compound & system & theory & result \\
\hline
atomic P on the stepped Mo(321) surface & phosphorus coverage of 1.8 nm⁻², most stable position & rev-vdW-DF2 & height of P relative to the top atomic plane of the clean surface 0.61 Å; nearest P–Mo separation 2.48 Å; q$_{Bader}$(P) -0.79 e \\
P_Al in RuAl(100) (Al termination, depth 5.8 Å) & - & rev-vdW-DF2 & height of P relative to the top atomic plane of the clean surface -5.80 Å; off-site displacement of P 0.01 Å; nearest P–Ru separation 2.49 Å; nearest P–Al separation 2.98 Å; q$_{Bader}$(P) -0.17 e; maximum relaxation distance of any host atom 0.10 Å \\